Computed values

| Compound | Space group | Case | Method | Remark | Defect formation energy [eV] |
|---|---|---|---|---|---|
| ordered BiBr0.5I2.5 | Cm, monoclinic | neutral Bi self-interstitial, 24-atom simulation cell, with respect to the elemental phases | MACE-MPA-0+D3(BJ) (machine-learned potential) | - | 1.1 |
| LaYTa2O8 (lanthanum yttrium tantalum oxide) | C2, monoclinic | neutral vacancy on the Ta sublattice (site 1 of 2), 24-atom simulation cell, with respect to the elemental phases | MACE-MPA-0 (machine-learned potential) | - | 13.7 |
| Mg2GeSiO6 | R3 | neutral Ge vacancy, 40-atom cell, from the pure elements | PBEsol | - | 10.8 |
| Sn2GeSiO8 | Cmmm, orthorhombic | neutral vacancy on the Sn sublattice, 24-atom simulation cell, with respect to the elemental phases | PBE+D3 | doubtful: it includes the strain energy of another functional's geometry | 8.9 |
| VSiC2 | P3m1, trigonal | neutral antisite Si on the C sublattice (next to 4 V), 32-atom simulation cell, with respect to the elemental phases | LAK | doubtful: it includes the strain energy of another functional's geometry | 3.3 |
| WTi3N4 (tungsten titanium nitride) | P-3m1, trigonal | neutral vacancy on the N sublattice (next to 6 Ti), 32-atom simulation cell, with respect to the elemental phases | LDA | - | 4.4 |
| Ta4Co2N | Fd-3m | neutral Ta-on-Co antisite, 28-atom cell, from the pure elements | PBE | - | 1.1 |
| SnGe3Si2N8 | Pm, monoclinic | neutral vacancy on the N sublattice (site 3 of 8), 42-atom simulation cell, with respect to the elemental phases | r2SCAN | - | 4.6 |
| Hf2ZrTiO8 (hafnium zirconium titanium oxide) | I-42m, tetragonal | neutral vacancy on the O sublattice (4-fold site), 24-atom simulation cell, with respect to the elemental phases | MACE-MPA-0 (machine-learned potential) | - | 5.2 |
| zinc blende Si0.5Sn0.5 | - | neutral Li interstitial, Si-rich environment, 32 atoms per supercell | MACE-MPA-0 (machine-learned potential) | - | -0.2 |
| Cd4S3Se | Pmm2 | neutral Cd vacancy (next to 4 S), 32-atom cell, from the pure elements | r²SCAN+D4 | doubtful: it includes the strain energy of another functional's geometry | 4.6 |
| orthorhombic BaCl2 | - | neutral vacancy on the Ba sublattice, Cl-rich environment, 24 atoms per supercell | r2SCAN | - | 1.1 |